Simulation summary

1. Mo(CH3C(O)CC(CH3)O)(acac) adsorbed on Mo(110) precovered with 11.4 O per nm², 1.75 nm² cell, acac: acetylacetonate: rev-vdW-DF2 (remark: the layer rearranges into a higher form than its reference, and a lower one may exist; an adsorbed state may be short-lived; the layer has a lower arrangement that the search missed) shortest bond from adsorbate Mo to surface Mo 2.66 Å, shortest bond from adsorbate C to surface Mo 2.12 Å, shortest bond from adsorbate O to surface Mo 2.19 Å, longest C-C bond length within the adsorbate 1.51 Å, longest Mo-O bond length within the adsorbate 2.24 Å, longest C-O bond length within the adsorbate 1.46 Å